Crystal, Symmetry, expt., Method, Result
Cu2CoMnS4, "P-42_1m, tetragonal", -, r²SCAN, density 4.23 g/cm³; energy above competing phases 54 meV/atom; cohesive energy 3.98 eV/atom; states at Fermi level 0.44 per eV per atom
LiBO2, P21/c, density 2.18 g/cm³, r²SCAN, density 2.24 g/cm³; energy above competing phases 16 meV/atom; cohesive energy 5.91 eV/atom
CaBiOCl3, "Cmmm, orthorhombic", -, r2SCAN+rVV10, density 4.35 g/cm³; cohesive energy 3.85 eV/atom
CaFe2HgAs2, "P4mm, tetragonal", -, r²SCAN, density 6.99 g/cm³; energy above competing phases 51 meV/atom; cohesive energy 3.37 eV/atom; states at Fermi level 0.20 per eV per atom
K2Na2PdSe4, "Cmmm, orthorhombic", -, r2SCAN+rVV10, density 3.87 g/cm³; energy above competing phases 57 meV/atom; cohesive energy 3.12 eV/atom
PbSb2O6-type strontium metaantimonate, "P-31m, trigonal", -, r²SCAN, density 5.42 g/cm³; cohesive energy 4.74 eV/atom
Ca2Mn5O8, "I4/mmm, tetragonal", -, r2SCAN+U, density 4.40 g/cm³
CaThF4, "P4/mmm, tetragonal", -, r²SCAN, density 6.62 g/cm³; cohesive energy 5.68 eV/atom; states at Fermi level 0.045 per eV per atom
CsSrAs, "P4/nmm, tetragonal", -, r2SCAN+rVV10, density 4.04 g/cm³; energy above competing phases -60 meV/atom; cohesive energy 2.95 eV/atom
LaRh, "Cmcm, orthorhombic", -, r²SCAN, density 8.50 g/cm³; cohesive energy 5.45 eV/atom; states at Fermi level 0.342 per eV per atom
Ruddlesden–Popper Sr3V2O7, "I4/mmm, tetragonal", -, r2SCAN+U+rVV10, density 5.29 g/cm³; energy above competing phases 1 meV/atom
LiPdGaF6, "P-31c, trigonal", -, r²SCAN, density 4.83 g/cm³; energy above competing phases -7 meV/atom; cohesive energy 4.02 eV/atom
CoFeBO4, "Pnma, orthorhombic", -, r²SCAN, density 4.96 g/cm³; energy above competing phases 9 meV/atom; cohesive energy 5.72 eV/atom
KLaMnWO6, "P2_1/m, monoclinic", -, r2SCAN+rVV10, density 6.67 g/cm³; energy above competing phases -24 meV/atom; cohesive energy 6.17 eV/atom
Ca4BiO(BO3)3, Cm, -, r²SCAN, density 4.06 g/cm³; energy above competing phases 10 meV/atom; cohesive energy 6.06 eV/atom
Li2MnN2, "P-3m1, trigonal", -, r²SCAN, density 3.89 g/cm³
LaSeBr, "P-62m, hexagonal", -, GGA-PBE, density 5.97 g/cm³; energy above competing phases 106 meV/atom; cohesive energy 4.67 eV/atom
Pt2CrO6, Pm, -, r2SCAN+U, density 9.58 g/cm³; energy above competing phases 18 meV/atom; states at Fermi level 0.26 per eV per atom
Re6PdAl3, P4/mmm, -, GGA-PBE, density 14.76 g/cm³; energy above competing phases 97 meV/atom; cohesive energy 6.34 eV/atom; states at Fermi level 0.51 per eV per atom
UCuAsN, "P4/nmm, tetragonal", -, r²SCAN, density 10.55 g/cm³; energy above competing phases -91 meV/atom; cohesive energy 5.33 eV/atom; states at Fermi level 0.39 per eV per atom
lanthanum copper oxyselenide, "P4/nmm, tetragonal", -, GGA-PBE, density 6.72 g/cm³; energy above competing phases -23 meV/atom; cohesive energy 5.38 eV/atom
scandium monosilicide, "Pm-3m, cubic", ScSi (Cmcm): density 3.363 g/cm³ (X-ray), GGA-PBE, density 3.31 g/cm³; energy above competing phases 429 meV/atom; cohesive energy 4.75 eV/atom; states at Fermi level 1.22 per eV per atom
Cs2ZnTiTe4, "I-42m, tetragonal", -, GGA-PBE, density 4.77 g/cm³; energy above competing phases 76 meV/atom; cohesive energy 2.95 eV/atom
BiAu2Br5, "I4/m, tetragonal", -, r2SCAN+D4, density 6.60 g/cm³; energy above competing phases 74 meV/atom
SrCaRu2O6, "Pmc2_1, orthorhombic", -, r²SCAN, density 6.01 g/cm³; energy above competing phases 10 meV/atom; cohesive energy 5.40 eV/atom; states at Fermi level 0.29 per eV per atom
BaFe2Al9, "P6/mmm, hexagonal", "density 3.64 g/cm³ (single crystal, measured density)", r²SCAN, density 3.76 g/cm³; energy above competing phases -14 meV/atom; cohesive energy 3.91 eV/atom; states at Fermi level 0.46 per eV per atom
NaBiMn2O6, "Ima2, orthorhombic", -, GGA-PBE, density 6.05 g/cm³; cohesive energy 4.47 eV/atom; states at Fermi level 0.42 per eV per atom
α-sodium thiophosphate, -, "Na3PS4 (cubic, I-43m): density 2.2 g/cm³ (approximate value)", r2SCAN+rVV10, density 2.28 g/cm³; energy above competing phases -51 meV/atom; cohesive energy 3.47 eV/atom
copper(II) chloride, "P2_1/c, monoclinic", CuCl2 (C2/m): cohesive energy 2.85 eV per atom (heats of formation); CuCl2 (phase not stated): density 3.4 g/cm³ (monoclinic), r2SCAN+rVV10, density 3.64 g/cm³; energy above competing phases 24 meV/atom; cohesive energy 3.03 eV/atom
CoBeB, "I4mm, tetragonal", -, r²SCAN, density 5.83 g/cm³; cohesive energy 4.97 eV/atom; states at Fermi level 0.435 per eV per atom
CsLiGeF6, "Imma, orthorhombic", -, r²SCAN, density 4.07 g/cm³; energy above competing phases 118 meV/atom; cohesive energy 4.14 eV/atom
Rb2MnSe2, "Ibam, orthorhombic", -, r²SCAN, density 3.86 g/cm³; energy above competing phases -39 meV/atom; cohesive energy 3.24 eV/atom